| crystal | symmetry | case | functional | remark | bulk modulus [GPa] | measured |
|---|---|---|---|---|---|---|
| PBr<sub>3</sub> (phosphorus(III) bromide) | P6<sub>3</sub>, No. 173 | - | SevenNet-l3i5+D3(BJ) (machine-learned potential) | - | 8 | - |
| LaBeSbO | P4/nmm | - | MACE-MPA-0 (machine-learned potential) | doubtful: the cell is unstable against strain in DFT | 77 | - |
| cubic PbZrO3 | Pm-3m | - | revTPSS | - | 167 | PbZrO3 (orthorhombic perovskite, Pbam): bulk modulus 154 GPa |
| Hf2N2Se | P-3m1 | on the lattice of Hf2N2S | PBEsol | - | 213 | - |
| AgMo<sub>3</sub> | Pm-3m, No. 221 | - | PET-OMAD-S (machine-learned potential) | - | 231 | - |
| Cu<sub>2</sub>GaAlO<sub>4</sub> | P-3m1, No. 164 | - | MACE-MPA-0 (machine-learned potential) | - | 151 | - |
| TaVC<sub>2</sub> | P4/mmm, No. 123 | - | PET-OMAD-S (machine-learned potential) | - | 298 | - |
| CsBaClI2 | P4/mmm | - | MACE-MPA-0 (machine-learned potential) | - | 12 | - |
| NaAgIBr | R3m, No. 160 | - | PET-MAD-S 1.6 (machine-learned potential) | - | 27 | - |
| Al2NP | Ima2 | - | PET-OMat-S (machine-learned potential) | - | 111 | - |
| ordered GaTe<sub>0.25</sub>Se<sub>0.75</sub> | P3m1, No. 156 | - | PET-OMat-S+D3(BJ) (machine-learned potential) | - | 30 | - |
| CoPd<sub>2</sub>Au<sub>2</sub>Cu | Pm, No. 6 | - | PET-OMat-S (machine-learned potential) | - | 146 | - |
| GaAlBN<sub>3</sub> | P3m1, No. 156 | - | MACE-MPA-0 (machine-learned potential) | - | 215 | - |
| face-centered cubic elemental tin | - | - | PBE | - | 46 | Sn (I41/amd): bulk modulus 52 GPa (polycrystal, annealed, commercial purity) |
| ordered Ga<sub>0.5</sub>Al<sub>0.5</sub>As | P3m1, No. 156 | - | GFN1-xTB (tight binding) | - | 61 | - |
| RuVO<sub>4</sub> | P-42<sub>1</sub>m, No. 113 | - | SevenNet-l3i5 (machine-learned potential) | doubtful: it relaxed to a cell whose proportions differ from the given one's by over 8% | 208 | - |